DFT results

PBEsol ΔSCF on r2SCAN+rVV10 geometries gives a surface Co atom (bonded to 9 Co, and to S of the adsorbate; 0.1 Å above the adsorbate-free surface's top heavy atom; one of 2 alike) beside intact adsorbed MeSH on uncovered (0001) face of cobalt (coverage 1.19 per nm²) (remark: its lab check passed, but had no case like this; at best metastable, as a reacted form is lower; about the mean of a spin-split line) a Co 2p3/2 chemical shift referenced to the substrate's own Co 2p3/2 line of -0.12 eV.
RPBE ΔSCF on r2SCAN+rVV10 geometries predicts that a surface Co atom (bonded to 7 Si, and to C of the adsorbate; 0.4 Å below the adsorbate-free surface's top heavy atom) beside reacted EtCOOH (split into C3H5O (on Co and Si) and OH (on Si)) on bare CoSi2(111), ending in a Si-Co-Si trilayer (coverage 0.91 per nm²) (remark: its lab check passed, but had no case like this; other products may be lower) has a Co 2p3/2 chemical shift referenced to the substrate's own Co 2p3/2 line of 0.37 eV.